ordered InP₀.₅Sb₀.₅ (Pmn2₁); HSE; calculated lowest direct band-gap energy E_dir 0.180 eV
Fr₂Au₆Se₃S (Cm); GGA-PBEsol (remark: without LO-TO splitting); highest Γ-point phonon frequency 334 1/cm
ZrPtPdZn (Imm2); optB88-vdW; average DOS within approximately ±0.2 eV of the Fermi level 0.598 states/eV per atom; mean Fermi velocity ⟨vF⟩ 4.850 10⁵ m/s
IrPtNi₂Ge₂ (P4mm); GGA-PBEsol; volume per atom 13.2 Å³/atom
Ga₇P₅Sb₂ (R3m); LDA (remark: doubtful: it includes the strain energy of another functional's geometry); ΔEf -0.28 eV per atom
HfPd (P4/nmm); PBEsol+SOC (remark: doubtful); mean Fermi velocity ⟨vF⟩ 2.731 10⁵ m/s
MgBi2F8 (C2/m); r2SCAN+rVV10; volume per atom 14.0 Å³/atom
InGaBi₂S₂ (Cm), +2.25% shear strain between [001] and [010]; SevenNet-0+D3(BJ) (machine-learned potential) (remark: without LO-TO splitting); highest Γ-point phonon frequency 278 1/cm